Simulation summary

- AgHfZn4 (P6/mmm), in the MgHfZn4 lattice: r2SCAN meta-GGA density of states within about 0.2 eV of the Fermi level 0.379 states/eV per atom, Drude plasma energy (mean over directions) 5.689 eV, Drude plasma energy (in the basal plane) 5.144 eV, Drude plasma energy (along c) 6.646 eV, resistivity times mean free path, ρλ (mean over directions) 11.84 10⁻¹⁶ Ω m², resistivity times mean free path, ρλ (in the basal plane) 13.83 10⁻¹⁶ Ω m²
- Lu2Zr2Ag (I4/mmm): DFT-LDA density of states within about 0.2 eV of the Fermi level 1.228 states/eV per atom
- Au3Pd2 (Immm): HSE06 hybrid DFT density of states within about 0.2 eV of the Fermi level 0.226 states/eV per atom
- HfTaNb2N4 (P4mm): OFR2 density of states within about 0.2 eV of the Fermi level 0.421 states/eV per atom
- RuIr (P-6m2): HSE06 hybrid DFT density of states within about 0.2 eV of the Fermi level 0.660 states/eV per atom, mean Fermi velocity 7.115 10⁵ m/s
- TiAg2Sb (P4/mmm): MS-B86bl density of states within about 0.2 eV of the Fermi level 0.523 states/eV per atom, mean Fermi velocity 4.171 10⁵ m/s
- Mn2Fe2Ni (I4mm), uniaxial strain ∥ [001]: +1%, transverse dimensions constant: HSE06 hybrid DFT density of states within about 0.2 eV of the Fermi level 0.396 states/eV per atom, spin polarisation near the Fermi level -38.19 %, largest spin moment on one atom 4.255 μB, uniaxial stress, positive in tension 1.585 GPa
- ordered Sn0.5Ge0.5 (P3m1), under 4.5 GPa: HSE12s density of states within about 0.2 eV of the Fermi level 0.069 states/eV per atom
- Mn3Ge (Fm-3m): r2SCAN meta-GGA density of states within about 0.2 eV of the Fermi level 0.821 states/eV per atom, mean Fermi velocity 3.569 10⁵ m/s, spin polarisation near the Fermi level -43.97 %, largest spin moment on one atom 3.659 μB; vs experimental value: Mn3Ge (D0_19, P63/mmc): ordered moment = 2.4 μB (for Mn, 77 K, composition Mn3.4Ge)
- full-Heusler TiNi2In: r2SCAN meta-GGA density of states within about 0.2 eV of the Fermi level 0.829 states/eV per atom, mean Fermi velocity 3.111 10⁵ m/s, Drude plasma energy (mean over directions) 3.898 eV, resistivity times mean free path, ρλ (mean over directions) 10.47 10⁻¹⁶ Ω m²
- MoTa3Nb2C3 (P3m1): AM05 (remark: doubtful) density of states within about 0.2 eV of the Fermi level 0.357 states/eV per atom
- AgTe2S (Cm): r2SCAN+SOC density of states within about 0.2 eV of the Fermi level 0.357 states/eV per atom, mean Fermi velocity 4.630 10⁵ m/s
- ZrTa2W3 (P4/mmm): r2SCAN meta-GGA density of states within about 0.2 eV of the Fermi level 0.964 states/eV per atom, Drude plasma energy (mean over directions) 6.785 eV, Drude plasma energy (in the basal plane) 7.582 eV, Drude plasma energy (along c) 4.810 eV, resistivity times mean free path, ρλ (mean over directions) 6.369 10⁻¹⁶ Ω m², resistivity times mean free path, ρλ (in the basal plane) 5.112 10⁻¹⁶ Ω m²
- CaAgZn2 (R3m): HSE06 hybrid DFT density of states within about 0.2 eV of the Fermi level 0.410 states/eV per atom, mean Fermi velocity 8.621 10⁵ m/s
- VPd3 (Pm-3m), uniaxial strain ∥ [111]: +2.25%, transverse dimensions constant: DFT (PBEsol) (remark: not the ground state) density of states within about 0.2 eV of the Fermi level 1.175 states/eV per atom, mean Fermi velocity 2.169 10⁵ m/s, spin polarisation near the Fermi level 89.20 %, largest spin moment on one atom 1.350 μB, uniaxial stress, positive in tension 7.762 GPa
- W2MoC3 (Cm): optB86b-vdW density of states within about 0.2 eV of the Fermi level 0.176 states/eV per atom